DFT results

When Ti<sub>5</sub>Ni<sub>3</sub> (Im-3m) is calculated with EAM (force field), the speed of sound (longitudinal, polycrystalline) is 5.403 km s⁻¹, the v<sub>t</sub> (polycrystal) is 2.461 km s⁻¹ and the Debye temperature derived from elastic moduli is 333.8 K.

When CoNi<sub>3</sub> (R-3m) is calculated with GGA-PBEsol, the speed of sound (longitudinal, polycrystalline) is 6.424 km s⁻¹, the v<sub>t</sub> (polycrystal) is 3.506 km s⁻¹ and the Debye temperature derived from elastic moduli is 533.6 K.

We ran GGA-PBEsol on CoNiB<sub>2</sub> (Pmc2<sub>1</sub>) and found that its speed of sound (longitudinal, polycrystalline) is 8.036 km s⁻¹, its v<sub>t</sub> (polycrystal) is 4.240 km s⁻¹ and its Debye temperature derived from elastic moduli is 714.6 K.

When GaAlBAs<sub>2</sub>P (C2) is calculated with PET-OMAD-S (machine-learned potential), the speed of sound (longitudinal, polycrystalline) is 5.962 km s⁻¹, the v<sub>t</sub> (polycrystal) is 3.353 km s⁻¹ and the Debye temperature derived from elastic moduli is 419.4 K.

When Fr<sub>2</sub>Cs<sub>2</sub>CuBr<sub>3</sub> (Cmmm) is calculated with GGA-PBEsol, the speed of sound (longitudinal, polycrystalline) is 1.993 km s⁻¹, the v<sub>t</sub> (polycrystal) is 1.067 km s⁻¹ and the Debye temperature derived from elastic moduli is 97.85 K.

We ran GGA-PBEsol on Cr<sub>3</sub>Pd<sub>7</sub> (C2/m) (remark: not the ground state) and found that its speed of sound (longitudinal, polycrystalline) is 5.184 km s⁻¹, its v<sub>t</sub> (polycrystal) is 2.729 km s⁻¹ and its Debye temperature derived from elastic moduli is 376.0 K.

We ran GGA-PBEsol on Ba<sub>3</sub>Zn<sub>2</sub>NiO<sub>6</sub> (C2) and found that its speed of sound (longitudinal, polycrystalline) is 4.746 km s⁻¹, its v<sub>t</sub> (polycrystal) is 2.276 km s⁻¹ and its Debye temperature derived from elastic moduli is 300.4 K.

We ran GGA-PBEsol on LiSiGeAs<sub>3</sub> (Cc) and found that its speed of sound (longitudinal, polycrystalline) is 4.395 km s⁻¹, its v<sub>t</sub> (polycrystal) is 2.343 km s⁻¹ and its Debye temperature derived from elastic moduli is 277.9 K.

We ran GGA-PBEsol on La2Pd4Zn3Hg (C222) and found that its speed of sound (longitudinal, polycrystalline) is 3.558 km s⁻¹, its v<sub>t</sub> (polycrystal) is 1.310 km s⁻¹ and its Debye temperature derived from elastic moduli is 164.6 K.

We ran PET-OMat-S (machine-learned potential) on ScZrRuCo (F-43m) and found that its speed of sound (longitudinal, polycrystalline) is 5.488 km s⁻¹, its v<sub>t</sub> (polycrystal) is 2.855 km s⁻¹ and its Debye temperature derived from elastic moduli is 374.2 K.

When SrCoRh<sub>4</sub>P<sub>2</sub> (Immm) is calculated with GGA-PBEsol, the speed of sound (longitudinal, polycrystalline) is 5.648 km s⁻¹, the v<sub>t</sub> (polycrystal) is 2.924 km s⁻¹ and the Debye temperature derived from elastic moduli is 396.8 K.

When Ba<sub>3</sub>GeO (Pm-3m) is calculated with MACE-MPA-0 (machine-learned potential), the speed of sound (longitudinal, polycrystalline) is 3.649 km s⁻¹, the v<sub>t</sub> (polycrystal) is 2.039 km s⁻¹ and the Debye temperature derived from elastic moduli is 214.1 K.